r²SCAN gives a dilute Ni solute in Ta2N in P-31m (remark: it replaces Ta) a heat of solution ΔH_sol at the solubility limit of 2.36 eV and a volume change of -2.4 Å³ per solute atom.
r²SCAN gives a dilute Zr solute in ThSi2-type yttrium disilicide in No. 141 (remark: it replaces Y) a heat of solution ΔH_sol at the solubility limit of 1.12 eV and a volume change of -7.7 Å³ per solute atom.
r²SCAN predicts that a dilute Y solute in GePtSr in No. 198 (remark: it replaces Sr) has a heat of solution ΔH_sol at the solubility limit of 0.92 eV and a volume change of -9.7 Å³ per solute atom.
r²SCAN gives a dilute Co solute in 211 MAX phase AlCTi₂ (remark: it replaces Al) a heat of solution ΔH_sol at the solubility limit of 1.84 eV, a volume change of -4.2 Å³ per solute atom and a magnetic moment m of the solute of 1.9 μ_B.